Computed values

crystal	symmetry	functional	enthalpy of formation [eV per atom]
Ta2VN3	P-6m2	PBE	-1.1